Calculated properties

Task: estimate the DFT (r2SCAN) result for tetragonal MgZrRh4Zn2 (P4/mmm, No. 123).
Answer: ωp (E ∥ a) 4.8 eV and c-axis plasma frequency 4.8 eV

Q: What does DFT (r2SCAN) give for hexagonal LaMgAg (P-62m, No. 189)?
A: The intraband plasma frequency Ωp is 3.1 eV, the rms Fermi velocity is 0.31 ×10⁶ m/s, the N(EF) for both spins is 1.05 per eV per atom, the λ is 0.67, the transport EPC parameter is 0.67 and the median phonon energy weighted by α_tr²F(ω)/ω is 8.3 meV.

Q: What does DFT (r2SCAN) give for tetragonal La2MgGa7 (P-4m2, No. 115)?
A: The intraband plasma frequency Ωp is 4.3 eV, the rms Fermi velocity is 0.52 ×10⁶ m/s, the N(EF) for both spins is 0.53 per eV per atom, the λ is 0.74, the transport EPC parameter is 0.75 and the median phonon energy weighted by α_tr²F(ω)/ω is 11 meV.

Q: What does DFT (r2SCAN) give for orthorhombic cobalt digermanide (Cmce, No. 64)?
A: The ωp (E ∥ a) is 1.6 eV, the plasma frequency along the b axis is 4.3 eV and the c-axis plasma frequency is 4.3 eV.

Q: What does DFT (r2SCAN) give for orthorhombic nickel monophosphide (Cmc21, No. 36)?
A: The ωp (E ∥ a) is 2.0 eV, the plasma frequency along the b axis is 2.1 eV and the c-axis plasma frequency is 3.7 eV.

Task: estimate the DFT (r2SCAN) result for tetragonal Ho2Au2In (P4/mbm, No. 127).
Answer: intraband plasma frequency Ωp 4.1 eV, rms Fermi velocity 0.48 ×10⁶ m/s, N(EF) for both spins 0.63 per eV per atom, λ 0.54, transport EPC parameter 0.67 and median phonon energy weighted by α_tr²F(ω)/ω 7.0 meV

Task: estimate the DFT (r2SCAN) result for ScZnAl2 (P4/mmm).
Answer: intraband plasma frequency Ωp 5.6 eV, rms Fermi velocity 0.84 ×10⁶ m/s, Allen–Dynes logarithmically averaged phonon energy 23 meV, Allen–Dynes root-mean-square phonon frequency ω2 27 meV, λ⟨(ħω)²⟩ 140 meV² and energy below which phonons contribute 50% of the EPC constant λ 24 meV

Task: estimate the DFT (r2SCAN) result for tetragonal Nb2AuSn (I4/mmm, No. 139).
Answer: intraband plasma frequency Ωp 4.6 eV, rms Fermi velocity 0.71 ×10⁶ m/s, Allen–Dynes logarithmically averaged phonon energy 15 meV, Allen–Dynes root-mean-square phonon frequency ω2 18 meV, λ⟨(ħω)²⟩ 79 meV² and energy below which phonons contribute 50% of the EPC constant λ 16 meV

Q: What does DFT (r2SCAN) give for rhombohedral Y2PS (R-3m, No. 166)?
A: The intraband plasma frequency Ωp is 5.2 eV, the rms Fermi velocity is 0.85 ×10⁶ m/s, the N(EF) for both spins is 0.31 per eV per atom, the λ is 0.29, the transport EPC parameter is 0.36 and the median phonon energy weighted by α_tr²F(ω)/ω is 19 meV.

Q: What does PBEsol + SOC give for Hf2ZrC2 (R-3m)?
A: The intraband plasma frequency Ωp is 3.3 eV, the rms Fermi velocity is 0.41 ×10⁶ m/s, the N(EF) for both spins is 0.38 per eV per atom, the λ is 0.21, the transport EPC parameter is 0.23 and the median phonon energy weighted by α_tr²F(ω)/ω is 18 meV.

Q: What does DFT (r2SCAN) give for tetragonal Sc2MgRh4In (P4/mmm, No. 123)?
A: The intraband plasma frequency Ωp is 4.3 eV, the rms Fermi velocity is 0.60 ×10⁶ m/s, the Allen–Dynes logarithmically averaged phonon energy is 18 meV, the Allen–Dynes root-mean-square phonon frequency ω2 is 21 meV, the λ⟨(ħω)²⟩ is 55 meV² and the energy below which phonons contribute 50% of the EPC constant λ is 17 meV.

Task: estimate the DFT (r2SCAN) result for cubic LaIrSi (P213, No. 198).
Answer: intraband plasma frequency Ωp 2.5 eV, rms Fermi velocity 0.43 ×10⁶ m/s, Allen–Dynes logarithmically averaged phonon energy 11 meV, Allen–Dynes root-mean-square phonon frequency ω2 19 meV, λ⟨(ħω)²⟩ 110 meV² and energy below which phonons contribute 50% of the EPC constant λ 10 meV